Computed values

| Compound | Case | Method | Remark | Result |
|---|---|---|---|---|
| borophosphosilicate glass with a 3:2:14 molar ratio of boron to phosphorus to silicon (model composition Si28B6P4O75) | reaction Si-O + HBr → Si-Br + H-O of one molecule with one Si-O bond, at one 1.6 Å bond picked for a low product, with the attacked Si bonded to 4 O, and the leaving O to 1 B and 1 Si at an angle of 140° to the bond, with the molecule beside it, before it reacts | r2SCAN+rVV10 | the glass is a bond-switching model | attacked-Si Bader charge 3.28 e; Bader charge on the leaving O atom -1.63 e; atoms-in-molecules (AIM) net charge of the molecule's bromine -0.11 e; net Bader charge on the transferring H 0.14 e |
| hydrogenated amorphous SiCN with 21 atomic percent hydrogen (simulated as Si46N32C26H28) | reaction Si-C + H2 → Si-H + H-C of one molecule with one Si-C bond, pre-reaction complex at one representative 1.9 Å Si–C bond, attacked Si coordinated by 3 N and 1 C, leaving C by 1 H and 3 Si at 87°, 123° and 136° to that bond | r2SCAN+rVV10 | the glass is a bond-switching model | attacked-Si Bader charge 3.01 e; Bader charge on the leaving C atom -2.06 e; AIM charge on the attacking hydrogen atom from the reactant molecule -0.07 e; net Bader charge on the transferring H 0.05 e |
| hydrogenated amorphous Si network (H12Si108) in which 10% of the atoms are H | reaction Si-H + H2S → Si-SH + H2 of one molecule with one Si-H bond, at one 1.49 Å bond picked as typical, with the attacked Si bonded to 2 H and 2 Si, and the leaving H to 1 Si, in the product | r2SCAN+rVV10 | a learned potential made the glass | attacked-Si Bader charge 1.29 e; atoms-in-molecules (AIM) net charge of the molecule's sulfur -0.63 e |
| Si40O40N18C10H14 model of amorphous SiOCN with 11 at.% hydrogen | reaction Si-C + CH3OH → Si-OCH3 + H-C of one molecule with one Si-C bond, at one 1.98 Å bond picked for a low transition state and for a low product, with the attacked Si bonded to 2 O, 1 N and 1 C, and the leaving C to 2 H and 2 Si at angles of 97°, 109° and 140° to the bond, before the molecule comes | r2SCAN+rVV10 | the glass is a bond-switching model | attacked-Si Bader charge 3.04 e; Bader charge on the leaving C atom -1.33 e |